Crystal  Symmetry  Theory  Remark  net spin moment [μB/atom]
rhombohedral Fe8Co2Si  R-3m  DFT-r2SCAN  -  2.13
tetragonal Rb2PdS8  I41/acd  r2SCAN+rVV10  -  0.00
orthorhombic LaFe2AsN  Cmcm  DFT-r2SCAN  -  0.00
UTi3Tc4  Pmmm  DFT-r2SCAN  -  0.00
monoclinic LiLaSe2  P21/c  DFT-r2SCAN  -  0.00
orthorhombic ordered MgSn0.5Ge0.5N2  Pmn21  DFT-HSE06  -  0.00
tetragonal Tm2NpO6  P42/mnm  DFT-r2SCAN  4f moments left out; the magnetic order is undecided  0.00
monoclinic Hg2BeTe3  Cc  DFT-r2SCAN  -  0.00
tetragonal Ho5Co2Bi  I4/mcm  r2SCAN+rVV10  4f moments left out  0.00
ScIr2In  Fm-3m  DFT-r2SCAN  -  0.00
Li2CdSnSe4  Pna21  r2SCAN+rVV10  -  0.00
Ba2PtSn6  P-3m1  r2SCAN+rVV10  -  0.00
hexagonal TaW4N6  P63/mcm  DFT-r2SCAN  -  0.00
monoclinic AsSeS  C2/m  DFT-r2SCAN  -  0.00
monoclinic MoSb2Se  P21/c  r2SCAN+rVV10  -  0.00
triclinic PdZn7Ge8As12P4  P1  DFT-r2SCAN  -  0.00
cubic MgMo2O4  Fd-3m  DFT-HSE06  -  0.00
CaScAs  I4/mmm  DFT-PBEsol  -  0.19
rhombohedral Zn3WO6  R3  r2SCAN+rVV10  -  0.00
rhombohedral ordered Mg0.5Hg0.5Te  R3m  HSEsol  -  0.00
hexagonal Ti6CoAs2  P-62m  DFT-r2SCAN  -  0.00
orthorhombic Y3GaO  Cmcm  r2SCAN+rVV10  -  0.00
rhombohedral Na4MgF6  R-3c  DFT-r2SCAN  -  0.00
Y4Ti3SnO14  R-3m  r2SCAN+U  -  0.00
BaPd2Sn  Pnma  DFT-r2SCAN  -  0.00
tetragonal AgMg15S16  I4/mmm  r2SCANh  -  0.00
rhombohedral Mg15BeSn16O48  R3  r2SCANh  -  0.00
rhombohedral Ca3Cu2Pb2P4  R-3m  vdW-DF3-opt2  -  0.00
cubic V6GeAs  Pm-3  DFT-r2SCAN  -  0.00
cubic ordered Hf0.75Zr0.25N  Pm-3m  DFT-r2SCAN  -  0.00
AlZr6N3  P21/m  DFT-r2SCAN  -  0.00
trigonal Li3MgAl8  P3m1  DFT-r2SCAN  -  0.00